Calculated properties

Cs2AgIBr2 (Pnma, no. 62) was studied in an optimally tuned hybrid (PBE-based), where its optimally tuned short-range exact-exchange fraction equals 48.2 % and its ⟨r²⟩ − ⟨r⟩² of the Wannier function used for tuning equals 2.76 Å².